| Formula | Case | Functional | Remark | Initial-state W 4f binding-energy shift (relative to the mean line inside the electrode) [eV] |
|---|---|---|---|---|
| W(110)/a-SiO2/W(110) MIM structure with 1.8 added oxygen atoms per nm² | model's only W atom bonded to nine W and two O in the electrode in a stack | PBEsol on r2SCAN geometries | atoms' shifts narrowly missed their lab check; one small model of the interface; the stack has a lower, rebuilt form | 0.21 |
| W(110)/a-HfO2/W(110) MIM structure with 6.2 added oxygen atoms per nm² | model's only W atom bonded to nine W and two O in the electrode in a stack | PBEsol on r2SCAN geometries | atoms' shifts narrowly missed their lab check; one small model of the interface; the stack has a lower, rebuilt form | 0.27 |